Calculated properties

Crystal & Symmetry & Case & Theory & Remark & Result \\
\hline
Si(100)-(2×1):H (one H per dimer atom) & - & reaction Si-H* + BCl3 → Si-Cl* + BHCl2 (ligand's swap with surface hydrogen), simulation cell of area 1.18 nm² & r2SCAN+rVV10 & - & ΔZPE‡ relative to the adsorbed pre-reaction complex 0.03 eV; zero-point energy of the transition state relative to that of the isolated reactants 0.04 eV; zero-point vibrational energy (ZPVE) correction to the adsorption energy prior to reaction 0.01 eV; reaction zero-point energy change ΔZPE (infinitely separated reactants to infinitely separated products) 0.03 eV \\
unsupported 6-cation-layer HfO$_2$ (010) slab cleaved from the antipolar Pbca phase & - & indexing cell 10.0 Å × 5.2 Å × 5.0 Å, O-to-NH substitution density of 2 per 50 Å² per side & LDA on r2SCAN+rVV10 geometries & not checked against measurements; sensitive to the arrangement of H & absolute electrostatic potential energy difference between the vacuum regions on either side of the slab 0.00 eV \\
AlH(CH$_3$)$_2$ on Al-terminated RuAl(100) with 2.5 acac nm⁻² preadsorbed & - & 1.61 nm² cell, acac: acetylacetonate & r2SCAN+rVV10//rev-vdW-DF2 & the same calculation in rev-vdW-DF2 missed its lab check on clean surfaces; the clean surface's cell may differ in width & E$_{ads}$ − E$_{ads}$(clean surface), positive if weaker 0.28 eV \\
aqueous cleavage of the Si-Sb bond of SiH2(OH)-SbH2 (a cluster model of antimony-doped silicon) by HF2⁻ with NH4⁺ & - & associative route in 1 M pre-associated etchant with 3 extra explicit solvent waters & r2SCAN-D4/SMD//B3LYP-D4 & this method missed its lab check & effective activation Gibbs energy at 25 °C (maximum rise above the lowest preceding minimum, reactants included) 45.3 kJ/mol; log10 of the pseudo-first-order Eyring rate constant per bond in s⁻¹ at 25 °C and 1 mol/L preassociated etchant 4.9 \\
amorphous SiO$_2$ surface with 4.1 OH groups per nm² & - & band of the Si-O stretch of OH bonded to Si (mixed with the motion of the slab's own bonds; the 2nd highest in wavenumber of 3 such; 3 modes per cell) at the reacting site after the step O-H* + O-Ru(C5H5)* → (O)2Ru* + CpH (earlier: RuCp2 binds at O-H and loses Cp as CpH), simulation cell of 1.5 nm² & rev-vdW-DF2 & one small patch, and a learned potential made the glass; the product may have lower forms & mean internuclear distance r of the bonds taking part in the stretch 1.636 Å \\
Ta$_2$C & P$\bar{3}$m1 & vacancy-mediated migration of zirconium, occupying the Ta lattice site, associated with a missing Ta atom & optB86b-vdW on r2SCAN geometries & the same calculation in r2SCAN missed its lab check & activation energy of diffusion at a fixed vacancy concentration 3.11 eV \\
Pb/1H-WSe$_2$ free-standing monolayer with a four-Se vacancy cluster made of two adjacent empty columns (one Pb atom) & - & - & HSE06+rVV10 on r2SCAN+rVV10 geometries & not checked against measurements; leaving the opening costs more & ΔE‡ for passage through the sheet, relative to the landing site 1.87 eV \\
near-interface N_O plus H in an a-Al$_2$O$_3$/a-InGaZnO$_4$ stack & - & z = 0.6 Å into amorphous InGaZnO$_4$, with z = 0 at interface 2 & DFT-HSE06 & one site in one model; a metastable level; the passivant doesn't stay bonded at the defect; includes a wider rearrangement of the stack; an unsure charge correction; this method missed its lab check & (+5/+4) charge transition level above the a-InGaZnO$_4$ VBM 1.58 eV \\
single interstitial Co atom in a-Ta$_3$N$_5$ & - & charge state q = +1, lowest-energy site per supercell, averaged over supercells & DFT-r2SCAN & this method missed its lab check; a learned potential made the glass & NN distance around Co 1.95 Å \\
SiH$_2$I$_2$(a) → SiH$_2$I(a) + I(a) on Si-terminated CoSi$_2$(111) predosed to a coverage of 5.4 Co atoms/nm² & - & A = 1.12 nm² & optB88-vdW//rev-vdW-DF2 & not checked against measurements; an adsorbed state may be short-lived; it may split as it lands & reaction energy at infinite separation of the adsorbed species -1.22 eV \\
OH⁻-driven cleavage of the Si-O linkage of Si(OH)$_3$-OH in water & - & microsolvated by 4 extra waters, 1 mol/L etchant, associative route & ωB97M-V/SMD//B3LYP-D4 & this method missed its lab check; the change with temperature is unreliable & effective activation Gibbs energy at 80 °C (maximum rise above the lowest preceding minimum, reactants included) 49.8 kJ/mol; log10 of the pseudo-first-order Eyring rate constant per bond in s⁻¹ at 80 °C and 1 mol/L etchant 5.5 \\
AlP (F-43m) with Se replacing 3.12% of the P atoms (7.6×10²⁰ cm⁻³) & - & neutral dopants on a regular lattice, r2SCAN cell of the dopant-free crystal, SOC off & LAK on r2SCAN geometries & not checked against measurements & penetration of the Fermi level into the rigid conduction band of the undoped host filled with as many electrons 0.324 eV; density of states at E$_F$ with the host bands unperturbed and E$_F$ shifted to give the same electron concentration 4.1e+21 per eV per cm³ \\
hydroxylated monoclinic ZrO2(001), with 7.5 bridging OH per nm² & - & surface Zr atom (bonded to 6 O, and to O of the adsorbate; 1.0 Å below the adsorbate-free surface's top heavy atom) beside the adsorbed product of the step O-H* + AlMe2(OiPr) → O-AlMe(OiPr)* + CH4, coverage 0.93 per nm² & r2SCAN ΔSCF on r2SCAN+rVV10 geometries & its lab check passed, but had no case like this; its calibration, in a metal, may not carry over; the product may have lower forms; less sure for a transition metal in a compound & Zr 3d5/2 binding energy (referenced to the vacuum level of the adsorbate-free surface, calibrated to one measured line) 186.54 eV \\
PtAl & P2$_1$3 & substrate-free layer, 0.73 nm thick, parallel to the (100) plane, 6-atomic-layer slab, both sides Al/Pt-terminated and cleaved 0.92 Å above the next Al/Pt plane, top side covered by an ordered F overlayer (4.2 atoms nm⁻²), at 300 K, current parallel to the less conductive in-plane <100> axis & PBEsol on rescaled r2SCAN geometries & not checked against measurements & conductance per unit width in the ballistic limit (Fermi energy shifted by -0.2 eV) 3.23 G₀/nm; conductance per unit width in the ballistic limit (Fermi energy shifted by -0.1 eV) 3.12 G₀/nm; conductance per unit width in the ballistic limit (Fermi energy shifted by +0.1 eV) 3.79 G₀/nm; conductance per unit width in the ballistic limit (Fermi energy shifted by +0.2 eV) 4.60 G₀/nm \\
amorphous In-Ga-Zn oxide (In:Ga:Zn = 4:1:1) & - & O atom (bonded to 2 In and 1 Ga at 1.96 to 2.11 Å), defect-free, quenched sample 6 & LAK on r2SCAN geometries & such values missed their lab check; a learned potential made the glass & ¹⁷O quadrupole coupling constant (C_Q) 2.86 MHz \\
amorphous In-Ga-Zn oxide (In:Ga:Zn = 5:1:3) & - & O atom (neighbours Zn at 2.02 Å (which has 5 O), In at 2.03 Å (5 O), In at 2.05 Å (6 O)), defect-free, quenched sample 5 & LAK ΔSCF on r2SCAN geometries & not checked against measurements; a learned potential made the glass & XPS chemical shift ΔE$_b$ of the O 1s level relative to its mean in the defect-free film -0.39 eV \\
O vacancy in the interfacial region between an amorphous Al$_2$O$_3$ film and the ZnO(11$\bar{2}$0) substrate & - & 5.3 Å into the amorphous Al2O3 from interface 1, total charge +2, reaction: H in the O vacancy + H on a nearby anion → the vacancy + H2 & HISS & one path at one site in one model; not checked against measurements & E$_a$,rev 0.97 eV \\
HfZrO$_4$ & Pc & scandium–carbon complex (Sc$_\text{Hf}$–C$_\text{O}$), polar orthorhombic phase, Hf and Zr in alternate (001) planes, charge +2, spin 1/2, on the O site with 1 Hf and 2 Zr at a mean 2.11 Å, about C1 symmetry, nucleus: Sc with 6 O at 2.04 to 2.17 Å and 1 C at 2.26 Å, part of the defect, 2.26 Å from the atom with the most spin & PBEsol on HSE06 geometries & not checked against measurements & e²qQ/h of ⁴⁵Sc 20.2 MHz \\
Ir(Me-amd)(CO)$_2$(ads) → Ir(CH$_3$NC(CH$_3$)NCH$_2$)(CO)$_2$(ads) + H(ads) on the Ir(111) surface precovered with 23.6 B atoms per nm² & - & 1.61 nm² cell, Me-amd: N,N'-dimethylacetamidinate & r2SCAN+rVV10//rev-vdW-DF2 & the same calculation in rev-vdW-DF2 missed its lab check on clean surfaces' barriers; the surface itself rearranges; the layer rearranges into a higher form than its reference, and a lower one may exist; the search may have missed a lower arrangement of the layer; the barrier may be too low, as DFT didn't follow the whole path & E$_a$ from the adsorbed reactant 0.94 eV; reverse activation energy relative to the separately adsorbed products 3.45 eV; E$_{TS}$ − E(gas-phase reactant) -2.54 eV \\
amorphous In-Ga oxide (In:Ga = 2:1) & - & O atom (bonded to 3 In; 2.44 Å from the defect) at an O vacancy (charge +2; the missing O was bonded to 2 In and 1 Ga; nearest metals Ga at 1.9 Å, In at 2.5 Å, In at 2.8 Å, In at 3.2 Å and In at 3.6 Å) & DFT-r2SCAN & such values missed their lab check; a learned potential made the glass; includes a lasting rearrangement of the glass & ¹⁷O quadrupole coupling constant (C_Q) 3.12 MHz; quadrupolar asymmetry 0.70 \\
clean Al(111) & - & O atom (bonded to C and Al, and to Al of the surface) of intact adsorbed AlMe2(OiPr), θ = 0.91 nm⁻² & RPBE ΔSCF on r2SCAN+rVV10 geometries & its lab check passed, but had no case like this & BE(O 1s) relative to the Fermi edge with single-line experimental calibration 532.13 eV \\
GaSb (F-43m) with Mg replacing 3.12% of the Ga atoms (5.5×10²⁰ cm⁻³) & - & periodically repeated neutral impurities, r2SCAN+rVV10 lattice of the pure host & DFT-r2SCAN & the same calculation in HSE06 missed its lab check & SOC correction to m*$_{opt}$ for the undoped host with rigid bands filled to the same hole density 27 % \\
C-type Y$_2$O$_3$ & - & hydrogen–germanium complex (H$_\text{i}$–Ge$_\text{Y}$), ground-state structure at each charge state q & DD-r2SCAN & the pair may not be bound; not checked against measurements & lowest principal value of the defect elastic dipole, q = -2, Fermi energy at the valence-band maximum (expansion positive) 5.5 eV; second-largest principal value of the elastic dipole tensor P$_{ij}$ at q = -2 with the Fermi level at the valence band edge (positive sign for expansion) 11.6 eV; P$_{max}$(q = -2, E$_F$ = E$_{VBM}$), largest eigenvalue of the elastic dipole tensor (positive = expansion) 14.0 eV \\
reaction 1/3 [CuCl]3(g) + 1/2 SiH4(g) → Cu(s) + 1/2 SiCl2(g) + H2(g) & - & - & CCSD(T) with measured sublimation enthalpies & - & ΔH$_r$ at 298 K 0.09 eV \\